First-principles data

harmonic transition-state theory on r2SCAN+rVV10//rev-vdW-DF2 run on reaction MoCp(CO)* → Mo(Cp)* + CO* on Mo(321) (remark: the same calculation in rev-vdW-DF2 missed its lab check on barriers; the barrier may be far too high, as the path may not begin at the reactant's lowest pose) finished: lg(k_fwd/s⁻¹) at 200 °C = 5.4, lg(k_fwd/s⁻¹) at 300 °C = 6.6, lg(k_fwd/s⁻¹) at 400 °C = 7.5, log₁₀(k_−1/s⁻¹), reverse step, per site with θ = 1 for each reacting adsorbate, T = 300 °C = 10.1
LAK + defect scattering theory run on Al3Ni5 [Cmmm], off-center Cl_Ni, the 4h Ni site, with the a axis shorter than b (remark: not checked against measurements) finished: average residual resistivity per at.% over crystal directions, dilute limit = 41.2 μΩ cm per at.%